PBEsol gives MgZn3S2TeSe (Pm) a longitudinal wave speed cL in a polycrystal of 4.515 km s⁻¹, a speed of sound (shear waves, polycrystal) of 2.288 km s⁻¹ and a Debye temperature derived from elastic moduli of 269.1 K.
BEEF-vdW gives HfZrW2Ag2 (Imma) a N(E) within ~0.4 eV of EF of 0.526 states/eV per atom.
r2SCAN gives Zr8N3O2 (C2/m) a N(E) within ~0.4 eV of EF of 0.478 states/eV per atom.
HSE06 predicts that a neutral Al-site vacancy in YAlCO (R-3m) (32-atom cell, from the pure elements) (remark: doubtful: it includes the strain energy of another functional's geometry) has a defect formation energy of 6.59 eV.
PBEsol gives a (10-10) slab of Mg3La3Pt2Pd (P-62m) (6.6 Å film) an E_vac − EF of 2.80 eV.
r2SCAN predicts that Sr2As (I4/mmm) has a unit-cell parameter a of 4.820 Å and a lattice parameter c of 16.90 Å.
HSE06 predicts that a (10-10) slab of Sr3PdSn3Bi2 (P-62m) (21.2 Å film) has a computed VBM–CBM gap of 0.00 eV.
r2SCAN+SOC predicts that the (110) surface of Y4NbN5 (I4) (5.3 Å film) (remark: doubtful: it includes the strain energy of another functional's geometry) has a surface energy of 1.84 J/m^2.
BEEF-vdW predicts that MgLu3Rh3Zn2 (Amm2) (remark: doubtful: it includes the strain energy of another functional's geometry) has an E_f of -0.68 eV per atom.
SOGGA11 gives a Ga-for-Al substitution (site 1 of 2) in HfZrPd2Cu2Al2 (P-4m2) (1 in 8) (remark: doubtful: it includes the strain energy of another functional's geometry) an energy of substitution of 0.34 eV.
vdW-DF2 gives a Ge-for-In substitution in Pt8In2P (Cmmm) (1 in 6) (remark: doubtful: it includes the strain energy of another functional's geometry) an energy of substitution of 0.71 eV.
SevenNet-0 (machine-learned potential) gives PbVAsO6 (P312) a lowest optical-branch frequency at the BZ center (negative for an imaginary mode) of 53.53 cm^-1.
HSE06 gives a neutral Sn-site vacancy in MgTl2SnTe4 (I-42m) (32-atom cell, from the pure elements) a defect formation energy of 2.42 eV.
r2SCAN gives Ba2ZnIn (Fm-3m) an E_f of -0.34 eV per atom.
rVV10 gives Ta2W2Se7Te (Pm) a N(E) within ~0.4 eV of EF of 0.510 states/eV per atom.
HSE03 gives the (010) surface of TaIr5 (Cmmm) (5.8 Å film) a N(E) within ~0.2 eV of EF of 0.674 states/eV per atom.
PET-MAD-S 1.6 (machine-learned potential) predicts that a (11-20) slab of MgZr2N (R3m) (9.8 Å film) has a surface energy of 1.68 J/m^2.
r2SCAN predicts that Zn substituting for Ni in Ir2CoNi (I4/mmm) (1 in 8) has a unit-cell parameter a of 3.796 Å, a lattice parameter c of 7.127 Å, an average distance from the dopant site to its 12 nearest neighbors of 2.661 Å and a relative change in mean atomic volume of 0.607 %.
r2SCAN-L predicts that a Nb-for-Al substitution in rhombohedral LaAlO3 (R-3c) (1 in 8) has a cell spin magnetic moment of 2 μ_B and a maximum spin magnetic moment on a single atom of 1.228 μ_B.
r2SCAN predicts that a Br-for-P substitution (site 2 of 5) in BeP2 (C2/c) (1 in 32) has a computed largest Eg near the Fermi energy of 0.272 eV and a computed energy gap between occupied and unoccupied states of 0.000 eV.
LDA gives a neutral Ti antisite on the Mo site (site 2 of 2) in TiMo2NbSe8 (Pmm2) (24-atom cell) a N(E) within ~0.4 eV of EF of 0.642 states/eV per atom.
PBEsol gives a neutral Ta antisite on the W site in Ta3W2N5 (P-6m2) (40-atom cell) a N(E) within ~0.4 eV of EF of 0.330 states/eV per atom.
SCAN+rVV10 predicts that Na3LiTi4Ir4Sn4 (P-43m) (remark: doubtful: it includes the strain energy of another functional's geometry) has an energy relative to the composition-weighted average of LiTiIrSn and NaTiIrSn in their F-43m forms of 6.521 meV/atom.
PBEsol gives CoAuIn (Imma) a net spin moment of 0.26 Bohr magnetons per atom.
r2SCAN gives Ti substituting for Ca (next to 12 Au and 2 Ca) in Ca2Au3Bi (P6/mmm) (1 in 12) an energy of substitution of 1.98 eV.
r2SCAN predicts that a (010) slab of In2AlP3 (Cm) (18.3 Å film) has an electron affinity (EA) of 4.15 eV.
PBEsol predicts that Ca2ZnNSb (P21/m) has a bulk modulus B of 56 GPa.
r2SCAN gives TiTa2Mo6 (P-31m) an atomic volume of 16.1 Å^3/atom.
r2SCAN predicts that Zr2SnGe (Pmc21) has an atomic volume of 20.9 Å^3/atom.
r2SCAN gives a neutral Ge antisite on the Ag site in CaAg2Ge2 (I4/mmm) (25-atom cell) an average outward displacement of the defect's nearest neighbors of -0.045 Å and a largest displacement of a host atom of 0.087 Å.
r2SCAN+D3(BJ) gives HfSnS4 (Pmc21) an atomic volume of 23.0 Å^3/atom.
r2SCAN predicts that the (110) surface of TaV2Ru (F-43m) (8.6 Å film) has a surface energy of 2.89 J/m^2.